When monoclinic Ca2GeSe4 in P2_1/m is calculated with WC (remark: doubtful: it includes the strain energy of another functional's geometry), the E_form is -1.23 eV atom⁻¹. We ran SevenNet-0 (machine-learned potential) on lithium niobate-type TiMgO3 and found that its E_form is -2.97 eV atom⁻¹. In experiments on TiMgO3 (R-3), the formation enthalpy is -1576.2 kJ/mol. We ran r2SCAN+D3(BJ) on ZrTaNbMoS8 in Cm and found that its E_form is -1.25 eV atom⁻¹. When orthorhombic TiZrS2 in Pmma is calculated with SevenNet-l3i5 (machine-learned potential), the E_form is -1.47 eV atom⁻¹. When monoclinic Ti6C5N in C2/m is calculated with GGA-PBEsol, the E_form is -1.12 eV atom⁻¹. We ran GGA-PBEsol on orthorhombic Ga2Ca5P4 in Cmce and found that its E_form is -0.84 eV atom⁻¹. We ran AM05 on orthorhombic Al3Ga5AsSb7 in Pmm2 (remark: doubtful: it includes the strain energy of another functional's geometry) and found that its E_form is -0.13 eV atom⁻¹. We ran r2SCAN-L on monoclinic Pt3PdLa4Si4 in Cc (remark: doubtful: it includes the strain energy of another functional's geometry) and found that its E_form is -1.12 eV atom⁻¹. We ran GGA-PBEsol on rhombohedral TiZnBr6 in R-3 and found that its E_form is -1.12 eV atom⁻¹. When cubic Ba3SiO in Pm-3m is calculated with HSE, the E_form is -1.26 eV atom⁻¹. When trigonal Fe2MgCa3O9 in P-3m1 is calculated with GGA-PBEsol, the E_form is -2.12 eV atom⁻¹. When rhombohedral Ni2TiSi3 in R3m is calculated with PET-OMat-S (machine-learned potential), the E_form is -0.51 eV atom⁻¹. We ran PET-OMat-S (machine-learned potential) on CsRbZnH4 in Cmcm and found that its E_form is -0.10 eV atom⁻¹. We ran GGA-PBEsol on Cu2ZnGeTe4 in I-42m and found that its E_form is -0.14 eV atom⁻¹. We ran SevenNet-0 (machine-learned potential) on tetragonal Hg3PbTe4 in I-42m and found that its E_form is -0.22 eV atom⁻¹. We ran rMS-RPBEl on tetragonal Au3Ge in I4/mmm and found that its E_form is 0.03 eV atom⁻¹. When rhombohedral Co3Sr in R-3m is calculated with DFT-LDA (remark: doubtful: it includes the strain energy of another functional's geometry), the E_form is 0.28 eV atom⁻¹. We ran r²SCAN on tetragonal Al12Cu2LaSr in I4/mmm and found that its E_form is -0.27 eV atom⁻¹. When BeOsSi in I4mm is calculated with r²SCAN, the E_form is -0.52 eV atom⁻¹. We ran r²SCAN on monoclinic GaK3P2 in C2/c and found that its E_form is -0.50 eV atom⁻¹. When monoclinic HgPbSrO2Cl2 in Cm is calculated with GGA-PBEsol, the E_form is -1.60 eV atom⁻¹. We ran PET-OMat-S (machine-learned potential) on rhombohedral NiCo2Si2 in R3m and found that its E_form is -0.42 eV atom⁻¹. We ran r2SCAN+D3(BJ) on C4H3FeO4P in Cc and found that its E_form is -0.56 eV atom⁻¹. When hexagonal IrMoSi in P-62m is calculated with WC (remark: doubtful: it includes the strain energy of another functional's geometry), the E_form is -0.48 eV atom⁻¹. We ran DFT-LDA on rhombohedral Lu4Si3GeO14 in R-3m (remark: doubtful: it includes the strain energy of another functional's geometry) and found that its E_form is -3.36 eV atom⁻¹. We ran GGA-PBEsol on orthorhombic CuCoCa2O4 in Immm (Immm atomic arrangement with 50% mixed pairs) and found that its E_form is -1.78 eV atom⁻¹. We ran r²SCAN on TaCoGa2 in Cmcm and found that its E_form is -0.18 eV atom⁻¹. We ran rev-vdW-DF2 on AsS3F in Pc (remark: doubtful: it relaxed to a cell whose proportions differ from the given one's by over 8%) and found that its E_form is -0.44 eV atom⁻¹. When hexagonal Co6BSn2 in P-62m is calculated with PET-OMat-S (machine-learned potential), the E_form is 0.06 eV atom⁻¹. When hexagonal Pd2Si in P6_3/mmc is calculated with SevenNet-l3i5 (machine-learned potential), the E_form is -0.54 eV atom⁻¹. Experimentally, Pd2Si (P-62m) has a formation enthalpy of -240.2 kJ/mol. We ran PET-OMAD-S (machine-learned potential) on rhombohedral GaY2Sc2As5 in R-3m and found that its E_form is -1.12 eV atom⁻¹. When trigonal K2RbCs3As2 in P3m1 is calculated with HSE, the E_form is -0.33 eV atom⁻¹.